Calculated properties

With PBEsol, we obtain for a neutral vacancy on the nitrogen sublattice (V_N) (next to 1 Hf, 3 Ti and 2 Zr) in HfZrTi4N6 (C2/m, No. 12) (vs. pure elements, 24 atoms/cell) an E_f of 3.03 eV. Calculations on a neutral vacancy on the boron sublattice (V_B) in a sheet of boron monoarsenide (BAs) (supercell of 32 atoms, under boron-rich conditions) with r2SCAN yield an E_f of 2.95 eV. Calculations on neutral interstitial hydrogen (H_i) in NaAg2 (Fd-3m, No. 227) (supercell of 24 atoms, under sodium-rich conditions) with PET-MAD-S 1.6 (machine-learned potential) yield an E_f of 0.32 eV. With MACE-MPA-0 (machine-learned potential), we obtain for a neutral vacancy on the phosphorus sublattice (V_P) (next to 4 In) in ordered In0.75Ga0.25P (P-4m2, No. 115) (32-atom supercell, +1.6% in-plane biaxial strain, (001)-oriented in the ordered crystal's frame, pure-element reservoirs) an E_f of 1.95 eV. With WC, we obtain for a neutral rubidium-on-cesium antisite (Rb_Cs) in ordered Cs0.5Rb0.5H (R-3m, No. 166) (vs. pure elements, 28 atoms/cell) (remark: doubtful: it includes the strain energy of another functional's geometry) an E_f of 0.08 eV. With vdW-DF-C09, we obtain for a neutral S-on-Mo antisite (next to 6 S) in Mo2S3Se (P3m1) (24-atom cell, from the pure elements) (remark: doubtful: it includes the strain energy of another functional's geometry) an E_f of 6.14 eV. Calculations on a neutral native aluminum interstitial (Al_i) in ordered AlP0.25As0.75 (Amm2, No. 38) (vs. pure elements, 64 atoms/cell) with PBE (remark: doubtful: it includes the strain energy of another functional's geometry) yield an E_f of 3.23 eV. Calculations on a neutral native silver interstitial (Ag_i) in trisilver arsenide (Ag3As) (P63/mmc, No. 194) (supercell of 24 atoms, under silver-rich conditions) with LDA (remark: doubtful: it includes the strain energy of another functional's geometry) yield an E_f of 0.45 eV. With r2SCAN+D4, we obtain for neutral interstitial xenon (Xe_i) in ordered NaBr0.75Cl0.25 (P4/mmm, No. 123) (in-plane strain: +1% biaxial, plane: (001), cell size: 32 atoms, μi = μi(pure element)) (remark: doubtful: it includes the strain energy of another functional's geometry) an E_f of 2.82 eV. With PBEsol, we obtain for a neutral native oxygen interstitial (O_i) in scheelite-type hafnium germanate (vs. pure elements, 24 atoms/cell) (remark: doubtful: it includes the strain energy of another functional's geometry) an E_f of 1.96 eV. Calculations on a neutral Li vacancy (site 4 of 4) in Li6Cl5Br (P2/m) (24-atom cell, from the pure elements) with PBEsol yield an E_f of 4.55 eV. Calculations on a neutral vacancy on the nitrogen sublattice (V_N) in Nb6CN2 (P-3m1, No. 164) (vs. pure elements, 36 atoms/cell) with PBE (remark: doubtful: it includes the strain energy of another functional's geometry) yield an E_f of 3.03 eV. Calculations on a neutral As vacancy in GaAlNAs (R3m) (28-atom cell, from the pure elements) with PBE (remark: doubtful: it includes the strain energy of another functional's geometry) yield an E_f of -1.35 eV. With PBE, we obtain for a neutral zinc-on-cadmium antisite (Zn_Cd) (site 1 of 3) in Cd3ZnS2Se2 (R3m, No. 160) (vs. pure elements, 32 atoms/cell) (remark: doubtful: it includes the strain energy of another functional's geometry) an E_f of -0.31 eV. With PBEsol, we obtain for a neutral vacancy on the phosphorus sublattice (V_P) (site 3 of 3) in GaAlPAs (Pmm2, No. 25) (vs. pure elements, 24 atoms/cell) (remark: doubtful: the cells may differ in a second way, such as a distortion that only some of them made, so their differences needn't come from the stated change) an E_f of 3.42 eV. Calculations on a neutral vacancy on the zinc sublattice (V_Zn) in zinc telluride (ZnTe) (I-4m2, No. 119) ((001) biaxial strain ε = +1.6%, 32-atom cell, Te-rich limit) with SevenNet-l3i5 (machine-learned potential) yield an E_f of 0.68 eV.